Computed values

According to r2SCAN+rVV10, hexagonal BaPb3O4 (space group P-62c) has a volume of 20.4 Å³ per atom.

According to r2SCAN, orthorhombic Pd2Au3 (space group Cmcm) has a bulk modulus of 164 GPa.